Simulation summary

bare, unpassivated amorphous InGaZnO4, C atom (bonded to 3 H and Al; one of 2 alike) of intact adsorbed AlMe2Cl, coverage 0.86 per nm² | PBEsol ΔSCF on r2SCAN+rVV10 geometries (remark: its lab check passed, but had no case like this; one small patch, and a learned potential made the glass; at best metastable, as a reacted form is lower) | C 1s BE (vs. E_vac of the adsorbate-free surface, one-point calibration to experiment): 289.04 eV
the reaction CH3C(CH2)(CH3)N* → CH3C(CH2)CH3* + N* on Mo(110) | rev-vdW-DF2 | TS C···N distance (bond cleavage): 2.00 Å | imaginary frequency of the transition state (magnitude, rigid slab): 383 cm⁻¹ | q_Bader(ads) at the TS: -1.34 e | ΔE_ZPE‡ for the forward reaction: -0.08 eV
gaseous Co(SiH3)(CO)2, name: dicarbonyl(silyl)cobalt | PBE0-D3(BJ)//ωB97X-D3(BJ) (remark: a ground state's spin is unsure) | Eel(S = 0) − Eel(S = 1): 0.23 eV
amorphous indium gallium zinc oxide with an atomic ratio of In:Ga:Zn = 2:1:2, Zn atom (bonded to 4 O; 3.30 Å from the defect) at interstitial H (charge -1; as H on metal; nearest metals In at 1.9 Å, In at 2.0 Å, Zn at 3.1 Å, Zn at 3.3 Å and Zn at 3.5 Å) | r²SCAN (remark: such values missed their lab check; a learned potential made the glass; usually not the lowest form at this charge; includes a lasting rearrangement of the glass) | ⁶⁷Zn C_Q: 24.0 MHz | ηQ: 0.86
pristine monoclinic ZrO2(-111), C atom (bonded to 2 O and C, and to O of the surface) of intact adsorbed acetic acid, coverage 0.75 per nm² | PBEsol ΔSCF on r2SCAN+rVV10 geometries (remark: its lab check passed, but had no case like this; at best metastable, as a reacted form is lower) | C 1s BE (vs. E_vac of the adsorbate-free surface, one-point calibration to experiment): 294.39 eV
Zr(NMe2)4 adsorbed on hydroxylated wurtzite ZnO(10-10), with 3.0 terminal OH, 3.0 bridging OH and 3.0 H2O per nm², coverage 0.75 per nm², reacted: ZrC8H25N4 (with H from the surface, on O), 1 C-H bond opened and 1 N-H bond formed | r2SCAN+rVV10 (remark: not checked against measurements; other products may be lower) | reactive adsorption energy from the gas (negative if exothermic): -2.33 eV
the gas-phase reaction WF5 + NH3 → WF4(NH2) + HF | r2SCAN-D4//PBE0-D3(BJ) (remark: not checked against measurements) | ΔH_rxn at 298 K: -16.2 kJ/mol
model SiOCH: methylated a-SiO2, 2.8 Si-CH3 nm⁻², 1.4 OH nm⁻², reaction OH* + OctSH → C8H17S* + H2O (OctSH = 1-octanethiol), 2.90 nm² cell | HSE06-D3(BJ)//r2SCAN+rVV10 (remark: not checked against measurements; one patch of a glass that a learned potential made; the slab may have a lower form) | ΔEr for forming the adsorbed products from the non-interacting reactants: -0.21 eV | reaction energy between isolated reactants and isolated products: -0.08 eV | desorption energy E_des of the gas-phase product: 0.13 eV
Ga:Hf0.5Zr0.5O2 in the antipolar Pbca phase, 6.25 cation% Ga, with compensating V_O on 1.56% of O sites, clamped to the polar phase's (001) plane at 0% biaxial strain, in its own lowest orientation, one quasi-random Hf15Zr15Ga2O63 cell | HSE06 on r2SCAN+rVV10 geometries (remark: not checked against measurements) | ΔE vs. polar Pca21 film: 7.2 meV per formula unit
Si(100)-2×1 with the dangling bond of every dimer atom saturated by one Cl, etch step (*Si)2CCl2 + HCl(g) → (*Si)CHCl2 + *SiCl (HCl breaking the C-Si back bond; once the site has reacted with 1 Cl2; C in place of the reacting Si atom), 1.18 nm² cell | transition-state theory on HSE06-D3(BJ)//r2SCAN+rVV10 (remark: r2SCAN+rVV10 missed its lab check on barriers; a lower path may exist; includes the strain of a crowded layer) | log base 10 of the number of barrier crossings per second per open site from the gas at 25 °C and 1 Torr: -32.3 | log base 10 of the number of barrier crossings per second per open site from the gas at 250 °C and 1 Torr: -17.2 | log base 10 of the number of barrier crossings per second per open site from the gas at 600 °C and 1 Torr: -9.0 | base-10 logarithm of the first-order rate constant in s⁻¹ for reaction of the adsorbed reactant at 25 °C: -26.9 | base-10 logarithm of the first-order rate constant in s⁻¹ for reaction of the adsorbed reactant at 250 °C: -10.9
amorphous-phase In2O3, In atom (neighbours O at 2.11, 2.13, 2.16 and 2.22 Å; H at 1.83 Å; nearest metal In at 3.19 Å; 1.83 Å from the defect) at interstitial H (charge -1; as H on metal; nearest metals In at 1.8 Å, In at 2.2 Å, In at 2.8 Å, In at 3.4 Å and In at 3.5 Å) | LAK on r2SCAN geometries (remark: such values missed their lab check, which had only other elements; a learned potential made the glass; usually not the lowest form at this charge) | quadrupole coupling constant C_Q of ¹¹⁵In: -125 MHz | ηQ: 0.50
gaseous MoO⁻, anion of: molybdenum monoxide | ωB97M-V//ωB97X-D3(BJ) (remark: a ground state's spin is unsure) | spin multiplicity of the ground state: 4
monoclinic hafnia (space group P21/c, monoclinic), point defect Co_i, in the lowest form on its migration path | HSE (remark: a rival form or path lies close; not checked against measurements) | relaxation volume for q = +2, EF at the VBM: 5.7 Å^3 | relaxation volume ΔV_rel of the +2 charge state, Fermi energy at the conduction band edge: 5.8 Å^3
an isolated pair of neutral N and Cs atoms, lowest electronic state found, spin-unrestricted | scalar-relativistic r2SCAN | number of excess majority-spin electrons at a distance of 0.2 Å: 2 | number of excess majority-spin electrons at a distance of 0.25 Å: 2 | number of excess majority-spin electrons at a distance of 0.3 Å: 0.00 | number of excess majority-spin electrons at a distance of 0.35 Å: 0.00 | number of excess majority-spin electrons at a distance of 0.4 Å: 0.00 | number of excess majority-spin electrons at a distance of 0.45 Å: 0.00
clean Ge(100)-p(2×2) with buckled dimers, Hf atom (in C9H24HfN3; bonded to 3 N, and to 2 Ge of the surface) of the adsorbed product of the step Hf(NEtMe)4 → Hf(NEtMe)3* + NEtMe*, coverage 0.78 per nm² | r2SCAN ΔSCF on r2SCAN+rVV10 geometries (remark: its lab check passed, but had no case like this; its calibration, in a metal, may not carry over; the product may have lower forms; less sure, as electrons probably drifted into a level that the hole pulls down; less sure for a transition metal in a compound) | Hf 4f7/2 BE (vs. E_vac of the adsorbate-free surface, one-point calibration to experiment): 20.73 eV
SiO2/Si(111) interface (model 2), Si dangling bond (backed by three Si, a centre of the Pb family) near the interface, 1.1 Å into the Si from interface 2 | HSE (remark: one site in one model; shallow levels aren't counted) | stable charge state at the Si VBM: 1 e | stable charge state at the Si CBM: -1 e
surface reaction RhCl3(ads) + H(ads) → RhCl2(ads) + HCl(ads) on Rh(111) | r2SCAN+rVV10//rev-vdW-DF2 (remark: the same calculation in rev-vdW-DF2 missed its lab check; only an estimate, as no saddle converged; the slab's lower magnetic state isn't used) | activation energy relative to the separately adsorbed reactants: 1.43 eV
the aqueous reaction HBr + Ga(OH)2(SbH2)(H2O) → GaBr(OH)2(H2O) + SbH3, undissociated molecules at 1 mol/L in pure water, no explicit solvent | LC-ωPBE-D3(BJ)/SMD//B3LYP-D4 (remark: checked against only a few measurements) | Gibbs free energy of reaction at 25 °C: -71.8 kJ/mol
reaction Ru(Me-amd)2(CO)2(g) + 6 Al(CH3CH(CH2)CH3)3(g) → RuAl6(s) + 6 CH3CH(CH3)CH3(g) + 25/2 CH3C(CH2)CH3(g) + 2 CH3CHNCH3(g) + 2 CO(g) + 2 NH3(g), Me-amd: N,N'-dimethylacetamidinate | RPBE//rev-vdW-DF2 (remark: this method missed its lab check, putting depositions too far uphill) | reaction energy from total electronic energies: -2.16 eV | reaction Gibbs energy at 200 °C with all gaseous species at partial pressures of 1 bar: -15.78 eV | reaction Gibbs energy at 300 °C with all gaseous species at partial pressures of 1 bar: -18.41 eV | reaction Gibbs energy at 400 °C with all gaseous species at partial pressures of 1 bar: -21.01 eV
(010)-oriented β-Ga2O3 with a hydroxylated surface (terminal OH: 5.8 × 10¹⁴ cm⁻², bridging OH: 5.8 × 10¹⁴ cm⁻²), N atom (in C6H18HfN3; bonded to 2 C and Hf, and to Ga of the surface) of the adsorbed product of the step O-H* + Hf(NMe2)4 → O-Hf(NMe2)3* + HNMe2, coverage 0.73 per nm² | r2SCAN+rVV10 (remark: the product may have lower forms) | d_min(N–C): 1.46 Å | longest N–C bond: 1.47 Å | bonded N–Hf distance: 2.36 Å | adsorbate–surface N–Ga bond length: 2.04 Å | height along the surface normal, measured from the adsorbate-free slab's topmost heavy atom: 0.3 Å
gaseous ZrI(OMe)3 | PBE0-D3(BJ) | r(Zr-I) between the central atom and the ligand: 2.777 Å | r(Zr-O) between the central atom and the ligand: 1.902 Å | intrinsic atomic orbital partial charge on the central zirconium: 1.46 e | q_Bader(Zr), central atom: 2.52 e
amorphous gallium-zinc oxide (5:1 Ga:Zn), O atom (bonded to 4 Ga; 3.04 Å from the defect) at interstitial H (charge -1; as H on metal; nearest metals Ga at 1.5 Å, Ga at 2.0 Å, Ga at 3.2 Å, Zn at 3.3 Å and Ga at 3.6 Å) | LAK on r2SCAN geometries (remark: such values missed their lab check; a learned potential made the glass; usually not the lowest form at this charge; includes a lasting rearrangement of the glass) | ¹⁷O QCC (C_Q): 2.85 MHz
gas-phase reaction ScF3 → ScF2 + F | CCSD(T)//PBE0-D3(BJ) (remark: not checked against measurements) | bond dissociation enthalpy (BDE) at 298 K: 666.4 kJ/mol
Ru(0001), with a quarter layer of O in hcp hollows (2×2), reacted SiH3(NiPr2) (split into C6H14NSi (on O and Ru) and 3 × H (on Ru)), coverage 0.99 per nm² | r2SCAN on r2SCAN+rVV10 geometries (remark: other products may be lower) | work function of the adsorbate-covered surface: 4.47 eV